Computed values

Formula; Case; Theory; Remark; Segregation energy from a substitutional site in bulk TiN (negative if bound) [eV]
Cu substituting for Ti at the Σ3 (112)[1-10] symmetric tilt grain boundary in rock-salt TiN; substituting on the most compressed Ti site, one solute atom per 0.88 nm²; r2SCAN; not checked against measurements; 0.44